DFT results

compound & space group & functional & net magnetic moment μ [μ_B/atom] \\
\hline
FeSi$_2$Zr$_2$ & C2/m, monoclinic & r²SCAN & 0.0 \\
LiUCl4 & I41/a & r2SCAN+U & 0.5 \\
Ac$_2$O$_8$PuTl & P2/m, monoclinic & r²SCAN & 0.0 \\
BaSr$_2$ & R-3m, rhombohedral & r²SCAN & 0.0 \\
Zr3WMn8 & P1 & r²SCAN & 0.0 \\
CsF$_6$NaRu & P312, trigonal & r²SCAN & 0.2 \\
Bi$_4$HfTi$_4$ & I4/m, tetragonal & r²SCAN & 0.5 \\
Co$_5$Cr & Cm, monoclinic & r²SCAN & 0.9 \\
Ag$_3$Br$_8$Ce & R-3m, rhombohedral & r2SCAN+rVV10 & 0.1 \\
Hf$_4$MnZn$_3$ & P4/mmm, tetragonal & r²SCAN & 0.0 \\
Co$_3$MoNi$_{12}$ & P4/mmm, tetragonal & r²SCAN & 0.0 \\
CuSn$_3$Ti$_5$ & P6$_3$/mcm, hexagonal & r²SCAN & 0.3 \\
Ir$_2$Ni$_2$Rh$_7$ & P-1, triclinic & r²SCAN & 0.2 \\
O$_7$P$_2$V & P2$_1$/c, monoclinic & r2SCAN+U & 0.1 \\
Ag$_3$CeTe$_3$ & R-3, rhombohedral & r2SCAN+rVV10 & 0.1 \\
Ba$_2$Cs$_3$NpS$_6$ & C2/m, monoclinic & r2SCAN+rVV10 & 0.0 \\
NpO$_4$Pa & P4/mmm, tetragonal & r²SCAN & 0.7 \\
Ir$_3$Ni & R-3m, rhombohedral & r²SCAN & 0.2 \\
Cs2NbI4Cl2 & I4/mmm & r2SCAN+rVV10 & 0.0 \\
black dioptase (copper metasilicate) & - & r²SCAN & 0.0 \\
CrCu$_2$Ni$_5$ & I4/mmm, tetragonal & r²SCAN & 0.5 \\
CuMn$_2$S$_2$Se$_2$ & F-43m, cubic & r²SCAN & 1.0 \\
Ag2CuPtO4 & P2/m & r2SCAN+U & 0.0 \\
C$_3$V$_4$Zn$_3$Zr$_2$ & C2/c, monoclinic & r²SCAN & 0.1 \\
V12AuGa3 & Pmmm & r²SCAN & 0.0 \\
CuSnTi & P6$_3$/mmc, hexagonal & r²SCAN & 0.0 \\
CaIrLa$_3$ & P2$_1$, monoclinic & r²SCAN & 0.0 \\
LaCuTa2O7Br & P4/mmm & r2SCAN+U & 0.0 \\
Co$_2$RhZr$_3$ & P4/mmm, tetragonal & r²SCAN & 0.4 \\
EuS$_3$Y$_2$ & P-3m1, trigonal & r²SCAN & 1.2 \\
Am$_4$O$_4$S$_3$ & Amm2, orthorhombic & r²SCAN & 2.2 \\
B$_4$Bi$_2$Cu$_5$O$_{14}$ & P-1, triclinic & r²SCAN & 0.0 \\